Simulation summary

Ni2SbAsO6 [P-1] by r2SCAN+U+rVV10 → bulk modulus B 130 GPa
CuLaPd₂(211) slab [Pnma] by r2SCAN meta-GGA → workfunction 3.43 eV
AgCdGaSe3 [I-42d], (110) surface by r2SCAN meta-GGA → surface energy σ 0.34 J/m²
CeHgO₈V₂ [I-4m2] by r2SCAN meta-GGA → calculated Eg (Li-filled) 0.00 eV
Ba5Nb4O15 [P-3m1] by the study of doping limits (r2SCAN, against HSE06's band edges) → n-type dopability limit below the conduction-band minimum (CBM) -0.06 eV, VBM-referenced Fermi energy at the hole-doping limit 1.41 eV
FKO₁₀Si₄Sr₂ [P-1] by r2SCAN meta-GGA → G 36 GPa, Young's modulus E 92 GPa
Fe₃Zn₅ [Cmmm] by r2SCAN meta-GGA → largest atom-resolved magnetic moment 2.69 μ_B, magnetization 0.83 T, magnitude of the spin polarisation of the Fermi-level density of states 12 %, lowest energy among non-FM spin configurations, referenced to FM 33 meV per magnetic atom
Y4GaTe3 [Cmmm] by r2SCAN meta-GGA → heat of formation -1.40 eV per atom